Computed values

Co₂NiAg [P2₁/m, No. 11] by DFT-PBEsol -> ⟨d⟩ from the Ag site to its 12 NNs 2.609 Å
CoRuAg₁₆ [C2/m, No. 12] by DFT-PBEsol (remark: doubtful) -> ⟨d⟩ from the Ag site to its 12 NNs 2.843 Å
MnAg₂ [C2/m, No. 12] by DFT (r2SCAN) -> ⟨d⟩ from the Ag site to its 12 NNs 2.879 Å
Ag₂In [C2/m, No. 12] by DFT-PBEsol -> ⟨d⟩ from the Ag site to its 12 NNs 2.963 Å
Ni3Ag7 [C2/m] by DFT (r2SCAN) -> ⟨d⟩ from the Ag site to its 12 NNs 2.787 Å
Pd₅Ag₄ [C2/m, No. 12] by DFT (r2SCAN) -> ⟨d⟩ from the Ag site to its 12 NNs 2.827 Å
Ag₃Cu₇ [C2/m, No. 12] by DFT (r2SCAN) -> ⟨d⟩ from the Ag site to its 12 NNs 2.668 Å